{"formula": "Pd2PtSe4", "sg": "Imma, No. 74", "xc": "r²SCAN", "g(EF) [per eV per atom]": 0.35}
{"formula": "Sc2Co3Pt", "sg": "R-3m, No. 166", "xc": "r²SCAN", "g(EF) [per eV per atom]": 0.45}
{"formula": "BaAu4As2", "sg": "C2/m, No. 12", "xc": "r2SCAN+rVV10", "g(EF) [per eV per atom]": 0.25}
{"formula": "TiCuSiP", "sg": "P4/nmm", "xc": "r²SCAN", "g(EF) [per eV per atom]": 0.22}